DFT results

Task: estimate the vdW-DF result for a neutral sulfur antisite on the selenium site (site 1 of 3) in orthorhombic MgCdSSe (Pmm2) (cell size N<sub>atoms</sub> = 24).
Answer: computed widest gap near the Fermi level 1.950 eV and computed gap between filled and empty levels 1.950 eV

Task: estimate the DFT (PBEsol) result for Rb3KHg2O4 (Amm2).
Answer: mean distance from Rb to its 5 nearest neighbours 2.870 Å

Task: estimate the DFT (PBEsol) result for PbBiFeZrO6 (Imm2).
Answer: computed band gap 0.62 eV

Q: What does DFT (PBEsol) give for a (111)-oriented film of CoSi<sub>2</sub> (approximately 9 Å thick, with Cu on the outermost Si sites)?
A: The mean distance to the nearest neighbour is 2.250 Å, the height between the outermost atoms is 7.537 Å and the distance from a replaced site to the nearest atom of the rest of the film is 2.319 Å.

Task: estimate the PBE+D3(BJ) result for a neutral Se vacancy (site 4 of 4) in TaSSe (P3m1) (36-atom cell, from the pure elements).
Answer: formation energy 2.50 eV

Q: What does DFT (PBE) give for a (100)-oriented tetragonal Ge surface (I4/mmm) (d<sub>slab</sub> = 10.3 Å, hydrogen termination)?
A: The computed band gap is 0.72 eV.

Q: What does DFT-LDA give for monoclinic ordered Sc<sub>0.5</sub>In<sub>0.5</sub>N (C2/m)?
A: The shear modulus (Hill average) is 121.4 GPa, the Young's modulus (Hill average) is 305.1 GPa, the Poisson's ratio (Hill average) is 0.257, the longitudinal speed of sound in a polycrystal is 7.437 km/s and the transverse speed of sound in a polycrystal is 4.254 km/s.

Q: What does r2SCAN meta-GGA give for rhombohedral InGa<sub>6</sub>As<sub>2</sub>Sb<sub>5</sub> (R3m)?
A: The formation energy is -0.27 eV per atom.

Task: estimate the MACE-MPA-0 (machine-learned potential) result for trigonal Ta<sub>4</sub>NbVN<sub>6</sub> (P3).
Answer: transverse speed of sound in a polycrystal 2.595 km/s and elastic Debye temperature 391.6 K

Q: What does PBE+rVV10L+U give for a sheet of CrOBr?
A: The largest spin moment on one atom is 3.081 μB.

Q: What does r2SCAN meta-GGA give for ruthenium substituting for indium (site 4 of 5) in monoclinic In<sub>5</sub>N<sub>2</sub>P<sub>3</sub> (Cm) (1 out of 15)?
A: The lattice constant a is 6.757 Å, the lattice constant b is 3.901 Å, the lattice constant c is 16.14 Å, the mean distance from the doped site to its nearest neighbour is 1.842 Å and the change in volume per atom is -1.857 %.

Q: What does DFT-LDA give for a (101)-oriented tetragonal CoNiSi<sub>4</sub> surface (P4/mmm) (6.2 Å thick film)?
A: The work function is 5.15 eV.